Simulation summary

DFT (r2SCAN) run on monoclinic LaSc2N3 (space group C2/m, No. 12) finished: density = 4.98 g/cm³, energy above competing phases = 85 meV/atom, cohesive energy = 6.27 eV/atom
DFT (r2SCAN) run on orthorhombic SrZr3CS5 (space group Cmcm, No. 63) finished: density = 3.46 g/cm³, energy above competing phases = 126 meV/atom, cohesive energy = 5.82 eV/atom
r²SCAN+rVV10 run on CoMn2S3 (space group P-4m2) finished: largest atomic moment = 4.07 μB, magnetisation = 0.00 T, lead of parallel spins over the best other order = -219 meV per magnetic atom
DFT (r2SCAN) run on hexagonal Sr6CoRh3 (space group P63/mcm, No. 193) finished: largest atomic moment = 2.21 μB, magnetisation = 0.00 T, size of the spin polarisation at Fermi level = 0.00 %, lead of parallel spins over the best other order = -16 meV per magnetic atom
DFT (r2SCAN) run on MgNi15Ge4 (space group P4/mmm) (remark: the magnetic order is undecided) finished: magnetic moment = 0.13 μB per atom
DFT (r2SCAN) run on rhombohedral CaNi3GeO8 (space group R-3m, No. 166), (0001)-oriented surface finished: work function = 2.91 eV
DFT (r2SCAN) run on monoclinic TiRu3B2 (space group C2/m, No. 12) finished: volume = 11.2 Å³ per atom
hybrid DFT (HSE06) run on trigonal Cs20P6TeCl14 (space group P-3, No. 147) finished: calculated band gap = 1.40 eV
DFT (r2SCAN) run on triclinic In3O5 (space group P-1, No. 2) finished: largest atomic moment = 0.59 μB, magnetisation = 0.00 T, lead of parallel spins over the best other order = -19 meV per magnetic atom
DFT (r2SCAN) run on hexagonal LiFe3Co3AsP3 (space group P-6m2, No. 187) finished: largest atomic moment = 2.30 μB, magnetisation = 0.00 T, size of the spin polarisation at Fermi level = 0.00 %, lead of parallel spins over the best other order = -77 meV per magnetic atom
r²SCAN+rVV10 run on monoclinic Al2Se3 (aluminum selenide) (space group Cc, No. 9), no spin finished: density = 3.90 g/cm³, cohesive energy = 4.11 eV/atom; vs measured: Al2Se3 (monoclinic, Cc): density = 3.91 g/cm³; Al2Se3 (phase not stated): cohesive energy = 3.93 eV per atom (heats of formation)
r²SCAN+U run on tetragonal CuMgO2 (space group I41/amd, No. 141) finished: gain of a spin spiral over the lowest collinear order = 0.0 meV per magnetic atom, twist of the spin spiral = 0 ° per nm, angle from collinear of the spiral's nearest spins that turn = 0.00 °, share of a twist's cost that competing couplings take away = 90 %